Computed values

DFT-r2SCAN predicts that Mn2IrPt (Cmmm) has a magnetic moment per atom of 0.00 μ_B/atom.

DFT-r2SCAN predicts that CsAu (cesium auride) (F-43m) has a magnetic moment per atom of 0.00 μ_B/atom.

DFT-r2SCAN predicts that Fe7CoRh6 (R-3) has a magnetic moment per atom of 2.18 μ_B/atom.

DFT-r2SCAN gives Fe7Co8Sb (Pm-3m) a magnetic moment per atom of 2.22 μ_B/atom.

DFT-r2SCAN predicts that TiFe3Ga2 (P-3m1) (remark: the magnetic order is undecided) has a magnetic moment per atom of 0.95 μ_B/atom.

DFT-r2SCAN predicts that Mg3Rh2H12 (R3m) has a magnetic moment per atom of 0.00 μ_B/atom.

DFT-r2SCAN gives ZnAl2Se4 (I-4) a magnetic moment per atom of 0.00 μ_B/atom.

r²SCAN+rVV10 predicts that Cu2SnPS4F (P4/nmm) has a magnetic moment per atom of 0.00 μ_B/atom.